Simulation summary

We ran r2SCAN+rVV10 with HSE06 band edges on Fd-3m Si(111) on I23 Bi12GeO20(110) and found that its valence offset (film less substrate) is 1.71 eV.

When the AlGa<sub>3</sub>N<sub>4</sub>(010) [Cm] [wurtzite (11-20)]/AlGaAs<sub>2</sub>(100) [P-4m2] [zincblende (110)] interface is calculated with r2SCAN+rVV10 with HSE06 band edges, the valence offset (film less substrate) is -1.62 eV and the conduction offset (film less substrate) is 0.36 eV.

When the Ag<sub>2</sub>O<sub>3</sub>(010) [Fdd2]/In<sub>2</sub>S<sub>3</sub>(001) [I4<sub>1</sub>/amd] interface is calculated with r2SCAN+rVV10 with HSE06 band edges, the valence offset (film less substrate) is -0.49 eV and the conduction offset (film less substrate) is -0.72 eV.

When the Ge(110) [Fd-3m]/AlInP<sub>2</sub>(100) [P-4m2] [zincblende (110)] interface, fit 3 is calculated with HSE (remark: this method missed its lab check), the valence offset (film less substrate) is 1.22 eV and the conduction offset (film less substrate) is -0.25 eV.

When Pnma CaSc2O4(001) on P-3m1 HfSe2(0001) is calculated with r2SCAN+rVV10 with HSE06 band edges, the valence offset (film less substrate) is -0.98 eV and the conduction offset (film less substrate) is 3.22 eV.

We ran r2SCAN+rVV10 with HSE06 band edges on the BiAlO<sub>3</sub>(11-20) [R3c]/SrTiO<sub>3</sub>(110) [Pm-3m] interface and found that its valence offset (film less substrate) is -0.03 eV.

We ran r2SCAN+rVV10 with HSE06 band edges on I-42d CdSiAs2(110) on P63mc CdS(10-10) and found that its valence offset (film less substrate) is 1.16 eV and its conduction offset (film less substrate) is 0.42 eV.

When the ZnSe(110) [F-43m]/Si<sub>3</sub>Ge(112) [P-4m2] [diamond structure (110)] interface is calculated with r2SCAN+rVV10 with HSE06 band edges (remark: not checked against measurements), the valence offset (film less substrate) is -1.24 eV and the conduction offset (film less substrate) is 0.27 eV.